DFT results

P6_3/mmc BN(0001) covered by P3m1 CuScS2(11-20) by r²SCAN+rVV10 -> work per unit area to separate the interface into two free surfaces 0.320 J/m^2, shortest distance across the interface 3.16 Å, dipole-induced potential shift at the interface 0.545 eV